Computed values

Q: What does r2SCAN+rVV10 give for a surface Cu atom (bonded to 2 H and 9 Cu; 0.1 Å above the adsorbate-free surface's top heavy atom) beside reacted GeH2 (split into Ge (on Cu) and 2 × H (on Cu)) on bare Cu(111) (coverage 1.14 per nm²) (remark: other products may be lower)?
A: The shortest Cu-H bond distance is 1.72 angstrom, the longest Cu–H bond length is 1.73 angstrom, the minimum bond distance r_min(Cu–Cu) is 2.51 angstrom and the longest Cu–Cu bond is 2.58 angstrom.